Simulation summary

[ZrF3(OH)2(H2O)]⁻ dissolved in water, singlet octahedral complex; ωB97M-V/SMD//B3LYP-D4 with no outer waters; lowest Zr–F bond order (Wiberg) 0.57; largest Wiberg index of any bond between zirconium and fluorine 0.60; min. Zr–O(hydroxo) Wiberg bond order (WBO) 0.74; highest Wiberg bond index (WBI) between Zr and a hydroxide ligand 0.82; Wiberg bond index between zirconium and the aqua ligand 0.25